Calculated properties

Cu$_2$BaS$_2$ (P$\bar{3}$m1, No. 164) / DFT-r2SCAN / ΔH$_f$ -1.0 eV/atom
NiZrSi (Pnma, No. 62) / DFT-r2SCAN / ΔH$_f$ -0.9 eV/atom
Au2KRb (Fm-3m, cubic) / r²SCAN+rVV10 / ΔH$_f$ -0.2 eV/atom
HfZrH (Cmme) / DFT-r2SCAN / ΔH$_f$ -0.3 eV/atom
Li2MnSn (F-43m) / DFT-r2SCAN / ΔH$_f$ -0.3 eV/atom
CaBa$_3$P$_2$Cl$_2$ (Cm, No. 8) / r²SCAN+rVV10 / ΔH$_f$ -2.0 eV/atom
PtP$_2$H$_2$ (P$\bar{3}$m1, No. 164) / r²SCAN+rVV10 / ΔH$_f$ -0.2 eV/atom
CaHgO2 (R-3m) / DFT-HSE06 / ΔH$_f$ -1.8 eV/atom